Calculated properties

crystal & symmetry & functional & formation energy from the elements [eV per atom] \\
\hline
Ag8Al6CdF32Tc & P-1 & r2SCAN & -2.71 \\